First-principles data

HSE06+D3(BJ) predicts that Zn2SnCdO4 in #44 has a theoretical band gap Eg of 1.44 eV.

HSE06 gives PtSbSe in #198 a theoretical band gap Eg of 0.00 eV.

LDA predicts that NiCO5 in #1 (↑↑↓↓ spin order) has a theoretical band gap Eg of 0.26 eV.

GW (G₀W₀@r²SCAN) gives SnPb7S8 in #225 a theoretical band gap Eg of 0.19 eV.

DD-r²SCANH+SOC gives Na2UO4 in Pbam (+1.5% shear strain between [010] and [100]) a theoretical band gap Eg of 4.84 eV.

mBEEF predicts that ordered Sc4.5Al1.5N in #164 (+1.5% (0001) biaxial strain) has a theoretical band gap Eg of 0.00 eV.

MS-B86bl predicts that Ni3Ir8 in #12 has a theoretical band gap Eg of 0.00 eV.

TASK gives Sb2Se2Te in #160 a theoretical band gap Eg of 0.76 eV.